Calculated properties

crystal & symmetry & method & result & experimental value \\
\hline
orthorhombic BaNb$_{2}$O$_{6}$ (barium metaniobate) & Pbam, no. 55 & r2SCAN & density 5.56 g/cm³; energy above competing phases -51 meV/atom & BaNb2O6 (phase not stated): density 5.44 g/cm³ \\
orthorhombic AuSi$_{3}$Sr$_{2}$ & Fmmm, no. 69 & r2SCAN & density 5.36 g/cm³; energy above competing phases -79 meV/atom; cohesive energy 4.19 eV/atom; states at Fermi level 0.11 per eV per atom & - \\